DFT results

At the r2SCAN level, silicon (Fd3̄m) (under (111)[1̄1̄2] shear, all other stress components relaxed) (remark: this method missed its lab check; in r2SCAN an instability sets in before the peak) shows a theoretical strength in shear τ_th (first local maximum of the Cauchy stress) of 13.9 GPa and a ratio of ideal shear strength to shear modulus of 0.229.